clean (10-10) facet of wurtzite-phase ZnO, reaction SiMe3(NMe2) → SiMe3* + NMe2* (dissociative adsorption), surface cell area 1.34 nm²
functional: rev-vdW-DF2//r2SCAN+rVV10
remark: r2SCAN+rVV10 missed its lab check on barriers
activation barrier relative to the adsorbed state: 0.73 eV
ΔE‡ measured from the infinitely separated reactants: -0.71 eV